Computed values

We ran DFT-PBE on the (001) face of orthorhombic CoTe2 in Pnnm (t_film = 3.9 Å) and found that its surface energy is 0.49 J/m^2. We ran DFT-r2SCAN on a neutral vacancy on the Ir sublattice (VIr) in Cu3Au-type Ir3Ta (32-atom simulation cell) and found that its electronic DOS in a window of about ±0.4 eV centered on the Fermi energy is 0.443 states/eV per atom. We ran DFT (LDA) on neutral S on the P site (SP) in KLi2PS4 in I-42m (32-atom cell, μi = μi(pure element)) (remark: doubtful) and found that its E_f is 3.06 eV. When the (001) face of silver tungsten oxide Ag4WO4 in I4/mmm (t_film = 4.8 Å) is calculated with HSE06@PBE, the E_vac − E_VBM is 6.39 eV. When a (001) slab of O4SiZr (ca. 13 Å thick) is calculated with DFT-PBEsol, the lattice constant a is 4.734 angstrom, the avg. NN distance rNN is 1.735 angstrom and the distance between the outermost atomic planes is 12.16 angstrom. When a freestanding sheet of orthorhombic PdS2 (thickness 1 layer) is calculated with r2SCAN+rVV10, the enthalpy of formation is -0.29 eV/atom. When the (11-20) face of vanadium niobium carbide VNbC2 in P-6m2 (t_film = 7.6 Å) is calculated with DFT-PBEsol, the surface energy is 3.25 J/m^2. We ran DFT-PBE on the (100) face of AsNbSi in P4/nmm (t_film = 10.5 Å) and found that its electronic DOS in a window of about ±0.2 eV centered on the Fermi energy is 0.425 states/eV per atom. We ran DFT-HSE06 on the (11-20) surface of Sn2STe in R-3m (4.3 Å film) and found that its E_vac − E_VBM is 5.13 eV. When the (111) surface of Sc3In in Pm-3m (5.2 Å film) is calculated with DFT-PBEsol, the electronic DOS in a window of about ±0.2 eV centered on the Fermi energy is 1.704 states/eV per atom. We ran DFT-r2SCAN on neutral Pt on the Se site (PtSe) in a sheet of platinum selenide PtSe2 (36-atom host supercell, Pt-rich regime) (remark: doubtful: it includes the strain energy of another functional's geometry) and found that its E_f is 1.35 eV. When InGaZnO4 in R3m is calculated with PBE0, the calculated maximum gap around the Fermi energy is 3.687 eV and the calculated E_LUMO − E_HOMO is 3.687 eV. Measurements on InGaZnO4 (R-3m) find a band gap of 3.5 eV (single crystal). We ran DFT-PBE on Co2GeNi2Si7 in Fmm2 and found that its lattice constant a is 7.661 angstrom, its lattice parameter b is 7.666 angstrom and its lattice parameter c is 10.90 angstrom. We ran DFT-r2SCAN on the (100) face of tantalum vanadium carbide Ta2VC3 in Immm (t_film = 9.2 Å) and found that its electronic DOS in a window of about ±0.2 eV centered on the Fermi energy is 0.397 states/eV per atom. When the (100) surface of Ni3Sb in Pmmn (6.3 Å film) is calculated with PET-OMat-S (machine-learned potential), the surface energy is 1.18 J/m^2. When the (010) surface of brannerite-type CdV2O6 in C2/m (7.1 Å film) is calculated with vdW-DF-C09, the E_vac − E_VBM is 7.02 eV. We ran DFT-PBE on the (010) surface of β-Ag2Te in P21/c (6.8 Å film) and found that its E_vac − E_VBM is 4.82 eV. When arsenopyrite-type RuSbTe in P21/c is calculated with DFT-PBEsol, the V/N is 21.7 Å³ per atom. We ran DFT-PBEsol on the (100) face of intermetallic Ag3Al in Pmmn (t_film = 4.6 Å) (remark: doubtful) and found that its electronic DOS in a window of about ±0.2 eV centered on the Fermi energy is 0.460 states/eV per atom. When a freestanding sheet of Ga2SSe is calculated with HSE06+D3(BJ), the calculated maximum gap around the Fermi energy is 3.362 eV and the calculated E_LUMO − E_HOMO is 3.362 eV. When the hafnium tantalum niobium carbide Hf2TaNbC4 in P4/mmm is calculated with RPBE (remark: doubtful: it includes the strain energy of another functional's geometry), the enthalpy of formation is -0.83 eV/atom. When AlBiLaO6Sc in R3 is calculated with SevenNet-0 (machine-learned potential), the elastic stiffness constant C44 is 30.89 GPa, the maximum zone-centre phonon frequency ω_max of the modelled cell is 581.0 cm-1, the Poisson's ratio (Voigt–Reuss–Hill average) is 0.339, the speed of sound (longitudinal, polycrystalline) is 5.350 km/s, the polycrystalline shear wave velocity is 2.639 km/s and the θD^el is 371.4 K. When the (11-20) surface of TiP in P63/mmc (3.5 Å film) is calculated with PET-OMat-S (machine-learned potential), the surface energy is 1.17 J/m^2. We ran LAK on a freestanding sheet of Ge2SSe in P21/m (2-layer slab) and found that its electron affinity (EA) is 3.34 eV. When a neutral vacancy on the In sublattice (VIn) in indium aluminum nitride InAl3N4 in P3m1 (32-atom simulation cell) is calculated with SCAN, the total spin moment per cell is 3 μB and the largest atomic spin magnetic moment is 0.581 μB. When intermetallic AuCuIn8 in C222 is calculated with DFT-PBEsol, the enthalpy of formation is -0.06 eV/atom. We ran optB86b-vdW on CN2Nb4Ta2 in C2 and found that its electronic DOS in a window of about ±0.4 eV centered on the Fermi energy is 0.355 states/eV per atom. We ran DFT-r2SCAN on the tantalum niobium nitride Ta5NbN3 in Cm and found that its electronic DOS in a window of about ±0.4 eV centered on the Fermi energy is 0.345 states/eV per atom. We ran DFT-PBE on Mg4SSe2Te in I-42m (remark: doubtful) and found that its maximum zone-centre phonon frequency ω_max of the modelled cell is 382.8 cm-1. We ran DFT-PBEsol on a substitutional O impurity at the N site (ON) (site 2 of 3) in CN6Ti7 in R-3m (doped with 5.56% oxygen) and found that its electronic DOS in a window of about ±0.4 eV centered on the Fermi energy is 0.380 states/eV per atom. We ran DFT-HSE06 on GeHfO6Si in P1 and found that its calculated energy band gap is 6.31 eV. We ran DFT-PBEsol on a substitutional Cl impurity at the Se site (ClSe) in Cu3SSe2 in Cmcm (1 of 12 replaced) (remark: doubtful: it includes the strain energy of another functional's geometry) and found that its ΔE_sub is -0.23 eV.